Simulation summary

[DFT-HSE06] KIO2F2 [Pca21], (100) surface, 8.3 Å film: electron affinity (EA) = 1.6 eV
[optPBE-vdW] ordered NaBr0.2I0.8(100) surface [No. 139], 9.0 Å thick layer: electron affinity (EA) = 2.8 eV
[DFT-r2SCAN] Ca2MoN3(001) surface [No. 2], 11.8 Å thick layer: electron affinity (EA) = 2.8 eV
[DFT-PBEsol] Ba2CaF6 [Immm], (010) surface, 8.9 Å film: electron affinity (EA) = 3.3 eV
[HSE12s] ordered Cd0.4Hg0.4Zn0.2S(010) surface [No. 8], 8.1 Å thick layer: electron affinity (EA) = 4.2 eV
[DFT-HSE06] Ge2Si7C [R3m], (11-20) surface, 3.7 Å film (remark: doubtful): electron affinity (EA) = 4.5 eV
[vdW-DF-cx] RhBiSe(001) surface [No. 198], 12.6 Å thick layer: electron affinity (EA) = 4.5 eV
[DFT-r2SCAN] Cd5ZnSe6(10-10) surface [No. 157], 6.4 Å thick layer: electron affinity (EA) = 3.9 eV
[DFT (LDA)] InAl2P2As [P63mc], (10-10) surface, 10.4 Å film: electron affinity (EA) = 4.2 eV
[r²SCAN+rVV10] ZrGe2O6(10-11) surface [No. 162], 12.4 Å thick layer: electron affinity (EA) = 3.6 eV
[DFT-r2SCAN] PbBrI(001) surface [No. 62], 10.6 Å thick layer: electron affinity (EA) = 4.1 eV
[DFT-HSE06] Sr4Sb2O(100) surface [No. 107], 4.9 Å thick layer: electron affinity (EA) = 1.6 eV